In2Ga3AsSb4 [R3m, no. 160]; PBEsol; lowest optical-branch frequency at the BZ center (negative for an imaginary mode) 28.15 1/cm
Mg2RhAl3 [P63/mmc]; PET-OMat-S (machine-learned potential); lowest optical-branch frequency at the BZ center (negative for an imaginary mode) 61.43 1/cm
Co2Ge3O8 [C2/m, no. 12]; rigid-ion Morse (force field); lowest optical-branch frequency at the BZ center (negative for an imaginary mode) 147.0 1/cm
Cd3Zn2SeTe4 [R3m, no. 160]; PBEsol; lowest optical-branch frequency at the BZ center (negative for an imaginary mode) 22.85 1/cm
Pt4AgCu5 [P4/mmm, no. 123]; PBEsol; lowest optical-branch frequency at the BZ center (negative for an imaginary mode) 42.83 1/cm
Sc2Cu2Sn [Cmmm]; PBEsol; lowest optical-branch frequency at the BZ center (negative for an imaginary mode) 87.38 1/cm
In4NP2As [Cm]; PBEsol; lowest optical-branch frequency at the BZ center (negative for an imaginary mode) 48.90 1/cm
Hg2ZnTe3 [I-4m2, no. 119]; PBEsol; lowest optical-branch frequency at the BZ center (negative for an imaginary mode) 21.91 1/cm
CoNi3 [Imm2, no. 44]; MEAM (force field); lowest optical-branch frequency at the BZ center (negative for an imaginary mode) 158.7 1/cm
Hf2TaSi2 [P4/mbm, no. 127]; PBEsol; lowest optical-branch frequency at the BZ center (negative for an imaginary mode) 99.34 1/cm
Co3Ni [R-3m, no. 166]; PBEsol; lowest optical-branch frequency at the BZ center (negative for an imaginary mode) 114.9 1/cm
ScZrTi2P2 [I4mm, no. 107]; MACE-MPA-0 (machine-learned potential); lowest optical-branch frequency at the BZ center (negative for an imaginary mode) 143.8 1/cm
Pt6Pd5Ga [Immm, no. 71]; PET-OMat-S (machine-learned potential); lowest optical-branch frequency at the BZ center (negative for an imaginary mode) 60.68 1/cm
Ba2AgO4 [I4/mmm, no. 139]; SevenNet-l3i5 (machine-learned potential); lowest optical-branch frequency at the BZ center (negative for an imaginary mode) 66.30 1/cm
Ti7Ni3 [P6_3mc, no. 186]; PBEsol; lowest optical-branch frequency at the BZ center (negative for an imaginary mode) 67.34 1/cm
Fe2Pd8Al [C2/m]; PBEsol; lowest optical-branch frequency at the BZ center (negative for an imaginary mode) 77.05 1/cm